Simulation summary

## orthorhombic Ga₄Co₆FeMn [Cmmm, no. 65], superlattice with 2/2 periodicity
PBEsol results
average distance between Fe and its 14 nearest neighbours: 2.611 Å